[LDA] ZrS (space group P4/nmm, No. 129), Zr-site Mg (Mg_Zr), 12.5% Mg-doped: average DOS within approximately ±0.4 eV of the Fermi level = 0.558 states/eV per atom
[v2-sregTM] Ir₇Fe₅ (space group Cmmm, No. 65) (remark: not the ground state): average DOS within approximately ±0.4 eV of the Fermi level = 1.109 states/eV per atom, spin polarization ratio near the Fermi energy = -3.25 %, largest local magnetic moment (spin contribution) = 2.725 Bohr magnetons
[PBEsol] YbZn11 (space group I41/amd), Au substituting for Zn (site 1 of 3), 1 in 22 (remark: doubtful: the average over energy may be far from the value at the Fermi level itself, and can even change the other way): average DOS within approximately ±0.4 eV of the Fermi level = 1.123 states/eV per atom
[HSE12s] ordered ScVGe₀.₅Si₀.₅ (space group P4mm, No. 99): average DOS within approximately ±0.4 eV of the Fermi level = 0.481 states/eV per atom, spin polarization ratio near the Fermi energy = 30.22 %, largest local magnetic moment (spin contribution) = 0.202 Bohr magnetons